compound	space group	system	functional	remark	result	measured
orthorhombic NbCa5N4F2	No. 38	-	r2SCAN	-	hole effective mass along [001] 0.96 m_e; effective mass of holes in the b direction 2.1 m_e; hole effective mass along the a axis 4.1 m_e	-
AgPuBr6	C2/m	-	r²SCAN+rVV10	-	Ag spin moment magnitude (with SOC) 0.27 Bohr magnetons	-
rhombohedral BaZr(BO3)2 (barium zirconium borate)	No. 148	vanadium replacing Zr	r²SCAN with HSE06 band edges	-	emission linewidth at 300 K for hole capture by the -1 charge state 0.79 eV	-
cubic Os4Er3Ge13	No. 223	189Os Mössbauer parameters	r2SCAN	-	eQV_zz(Os) 2.02 mm/s; V_zz(Os) 2.83 ×10²¹ V/m²; Os-site field-gradient asymmetry parameter 0.00	-
orthorhombic NpHgBi2O8	No. 65	-	r2SCAN	-	V_zz(Hg) -46.3 ×10²¹ V/m²; Hg-site field-gradient asymmetry parameter 0.37	-
amorphous TiO2 on GaSb	-	-	r2SCAN	a learned potential made the glass; this method failed its lab check	insulator mass density ρ 3.211 g/cc; electronic contribution to the insulator's dielectric constant 4.547	-
rhombohedral perovskite lanthanum aluminum oxide	-	Ca–vacancy complex (Ca_La–Va_O)	r2SCAN	a level of Ca_La–v_O may be missing	charge-state transition level (+/0) referenced to the VBM 3.01 eV; charge-state transition level (0/−) referenced to the VBM 3.40 eV	-
orthorhombic NiFeCr2	No. 35	-	r2SCAN	-	magnetic moment per atom 0.8 μB/atom	-
Ni3Sn4 (001)/gallium antimonide (100) contact	-	-	r²SCAN+rVV10 with HSE06 band edges	this method failed a lab check: a barrier's change between two metals on one substrate	Φ_Bn 0.59 eV; Φ_Bp 0.02 eV	-
bismuth oxyselenide (103)/Ba2BiSbO6 (11-20)	-	-	r²SCAN+rVV10 with HSE06 band edges	this method missed its lab check	conduction-band offset (Bi2O2Se minus Ba2BiSbO6) -1.25 eV	-
CdZnTe2 (001) [zincblende (100)]/ruthenium diarsenide (101)	-	-	r²SCAN+rVV10 with HSE06 band edges	this method missed its lab check	valence-band offset (CdZnTe2 minus RuAs2) -0.35 eV	-
rhombohedral Sb8Te9	No. 166	p-type carriers	r²SCAN+SOC	The undoped crystal's own electrons and holes change the coefficient by 10 μV/K or more up to 10¹⁹ per cm³ at 300 K, up to 10²⁰ at 600 K and up to 10²⁰ at 900 K, and the second set's often at heavier doping and lower temperature too. Those values, of which some even have their sign reversed, hang on the overlap, and on giving electrons and holes the same relaxation time. r2SCAN can close a real gap. HSE06 gives these bands no gap	Seebeck coefficient at 900 K and a carrier concentration of 1e+18 cm⁻³ -7 μV/K; Seebeck coefficient at 900 K and a carrier concentration of 1e+19 cm⁻³ 1 μV/K	-
rhombohedral Rh4MnGe2	No. 166	-	r²SCAN+SOC	-	manganese orbital moment m_orb for S ∥ c 0.022 Bohr magnetons; local orbital moment on Mn for spin quantisation along the a axis 0.024 Bohr magnetons	-
tetragonal ZnMgCa2N	No. 123	-	r2SCAN	-	N-site field-gradient asymmetry parameter 0.16	-
rhombohedral PdMnF6	No. 148	-	r²SCAN+U	-	highest spin moment in any atom-centred sphere 2.55 Bohr magnetons	-
β-niobium oxynitride	-	Co replacing Nb (Co_Nb), reservoirs: phases into which the host would decompose	r²SCAN with HSE06 band edges	further charges may be stable	E_f(q = -4, E_F = E_VBM) 13.94 eV	-
rhombohedral ordered Mg0.5Zn0.5O	No. 166	Zn self-interstitial (Zn_i), at the chemical potential limit most favorable to the defect	r²SCAN with HSE06 band edges	further charges may be stable	E_f(q = +2, E_F = E_VBM) -1.39 eV	-
calcium digermanide contact to F-terminated diamond (111)	-	-	r2SCAN	-	interfacial energy per unit area (γ_int) -6.85 J m⁻²	-
hexagonal ZnYGe	No. 194	p-type carriers	HSE06+SOC	-	Seebeck coefficient at 300 K and a carrier concentration of 1e+18 cm⁻³ -8 μV/K; Seebeck coefficient at 300 K and a carrier concentration of 1e+19 cm⁻³ -8 μV/K; Seebeck coefficient at 300 K and a carrier concentration of 1e+20 cm⁻³ -8 μV/K; Seebeck coefficient at 300 K and a carrier concentration of 1e+21 cm⁻³ -6 μV/K	-
monoclinic IrInBr6	No. 5	-	r²SCAN+rVV10	-	absolute value of eQV_zz/h at the iridium nucleus 27.1 MHz; position of the highest-frequency peak in the iridium NQR spectrum 14.8 MHz	-
tetragonal TbCrO4 (terbium chromate(V))	No. 98	-	r²SCAN+U	-	Tb RMS displacement per axis at 0 K 0.031 angstrom; Cr RMS displacement per axis at 0 K 0.037 angstrom; O RMS displacement per axis at 0 K 0.061 angstrom	-
monoclinic lanthanum dititanate	-	structure relaxed at the r²SCAN level	G0W0 and the Bethe-Salpeter equation, for the lowest exciton, which may be dark or indirect	-	calculated optical band gap energy 4.07 eV	optical gap = 4.0 eV
triclinic AgS2O7 (silver(II) disulfate)	No. 2	-	r2SCAN	-	rms displacement u_rms of Ag along [100] at T = 298 K 0.120 angstrom; root mean square displacement (RMSD) of Ag along the crystallographic b axis at 298 K 0.125 angstrom; root-mean-square displacement of silver along the c axis at 298 K 0.113 angstrom; rms displacement u_rms of S along [100] at T = 298 K 0.126 angstrom; root mean square displacement (RMSD) of S along the crystallographic b axis at 298 K 0.125 angstrom; root-mean-square displacement of sulfur along the c axis at 298 K 0.122 angstrom	-
orthorhombic TaBa5N4F2	No. 38	-	HSE06	-	calculated minimum direct band gap 1.17 eV; calculated electronic band gap E_g with SOC included 0.94 eV	-